Simulation summary

Crystal & Case & Functional & Remark & Result \\
\hline
4-atom palladium nucleus on the clean RuO2(110) surface & minimum-energy configuration found, non-reacted with the surface & RPBE & the same calculation in r2SCAN+rVV10 missed its lab check; the slab's magnetism may be an artefact & energy released per atom when isolated adatoms aggregate into the cluster (positive if exothermic) 0.51 eV; dissociation energy for loss of one atom as an isolated adatom 1.03 eV; cluster binding energy per atom with respect to atoms in vacuum (> 0 if bound) 2.13 eV; energy to split into supported clusters of 2 and 2 atoms 1.17 eV \\
Zn_3 cluster on 1L-MoTe2 & minimum-energy configuration found, non-reacted with the surface & r2SCAN+rVV10 & this method missed its lab check & energy released per atom when isolated adatoms aggregate into the cluster (positive if exothermic) 0.28 eV; dissociation energy for loss of one atom as an isolated adatom 0.61 eV; per-atom energy with the bulk metal as zero 1.19 eV; cluster binding energy per atom with respect to atoms in vacuum (> 0 if bound) 0.49 eV \\
a 3-atom Ti cluster on β-Si3N4(10-10) with 4.5 NH2 and 4.5 NH per nm² & lowest form found, unreacted with the surface & GGA-PBEsol & the same calculation in r2SCAN+rVV10 missed its lab check; may include a change of the surface itself; rests on an intact structure that is metastable against reacting with the surface; a cluster reacted with the surface in this method; the flat form isn't level & energy released per atom when isolated adatoms aggregate into the cluster (positive if exothermic) 1.67 eV; dissociation energy for loss of one atom as an isolated adatom 2.43 eV; per-atom energy with the bulk metal as zero 2.32 eV; cluster binding energy per atom with respect to atoms in vacuum (> 0 if bound) 3.50 eV \\
cluster of 3 Zn atoms on Rh(111) & minimum-energy configuration found, non-reacted with the surface & RPBE & the same calculation in r2SCAN+rVV10 missed its lab check & energy released per atom when isolated adatoms aggregate into the cluster (positive if exothermic) 0.05 eV; dissociation energy for loss of one atom as an isolated adatom 0.13 eV; per-atom energy with the bulk metal as zero -0.55 eV; cluster binding energy per atom with respect to atoms in vacuum (> 0 if bound) 1.29 eV \\